Simulation summary

compound & space group & case & theory & surface energy σ [J m⁻²] \\
\hline
AgCuF$_{3}$(100) surface & #62 & film thickness 8.3 Å & SevenNet-l3i5 (machine-learned potential) & 0.16 \\